Compound & Symmetry & Theory & Formation energy per atom [eV/atom] \\
\hline
triclinic AuV2O6 & P-1, triclinic & r²SCAN+U & -1.79 \\